First-principles data

Formula & Case & Functional & Remark & Harmonic frequency [cm^-1] \\
\hline
α-cristobalite SiO$_2$(101) surface with 4.9 single silanol groups per nm² & band of the Si-O stretch of OH bonded to Si (mixed with the bend of OH bonded to Hf and Si; bend of OH bonded to Si; the higher in wavenumber of 2 such; one mode per cell) at the reacting site after the step Hf-O-H* + SiH3(NiPr2) → Hf-O-SiH3* + HNiPr2 (earlier: HfCl4 binds at O-H and loses Cl as HCl, then H2O replaces the grafted group's Cl with OH, releasing HCl (three times)), 1.6 nm² supercell & rev-vdW-DF2 & such values missed their lab check in r2SCAN+rVV10; the product may have lower forms & 967 \\
clean h-La$_2$O$_3$(0001) surface & gain peak (mostly the symmetric C-H stretch of CH3 bonded to N) in the infrared difference spectrum (after less before, reacting groups only, field normal to the surface, 20 cm-1 line width) of the step SiMe3(NMe2) → SiMe3* + NMe2*, 1.2 nm² supercell & r2SCAN+rVV10 & such values missed their lab check in r2SCAN+rVV10; the product may have lower forms & 2907 \\